Formula, Space group, System, Method, avg. NN distance rNN [Å], d_min(Si–first shell) [Å], First-shell Si bond distance (max.) [Å]
GeSiN2O, "Cc, monoclinic", +3% biaxial (010) strain at constant perpendicular cell length, PBEsol, 1.715, 1.642, 1.758